Simulation summary

OsPt2 [Immm] was studied in PET-OMat-S (machine-learned potential), where its bulk modulus equals 283 GPa.
Ni3CoAl6 [P3m1] was studied in PET-OMat-S (machine-learned potential), where its bulk modulus equals 134 GPa.
Within optB88-vdW, osmium(VI) oxide [Pm-3m] is found to have a bulk modulus of 235 GPa.
Within SevenNet-0 (machine-learned potential), HfNbN2 [P-6m2] is found to have a bulk modulus of 292 GPa.
Within MACE-MPA-0 (machine-learned potential), LaNaOS [P4/nmm] is found to have a bulk modulus of 60 GPa.
Ga2Al3Sb2As3 [Cm] was studied in MACE-MPA-0+D3(BJ) (machine-learned potential), where its bulk modulus equals 68 GPa.
In2Al2GaSb5 [C2] was studied in PET-OMat-S (machine-learned potential), where its bulk modulus equals 43 GPa.
Within LDA, MoSeTe [R3m] is found to have a bulk modulus of 50 GPa.